Calculated properties

| formula | case | functional | remark | Bader charge of the attacked Nb [e] | Bader charge of the leaving O [e] | Bader charge of the molecule's O [e] | Bader charge of the transferred H [e] |
|---|---|---|---|---|---|---|---|
| non-crystalline Nb<sub>2</sub>O<sub>5</sub> | reaction Nb-O + CH3OH → Nb-OCH3 + H-O of one molecule with one Nb-O bond, final state, r(Nb–O) = 1.8 Å before reaction, one bond chosen for a low product energy, attacked NbO_5, leaving ONb_2, angle to the bond 142° | r²SCAN+rVV10 | a learned potential made the glass; other bonds change too; the attacked bond doesn't fully break | 2.87 | -1.25 | -1.18 | 0.63 |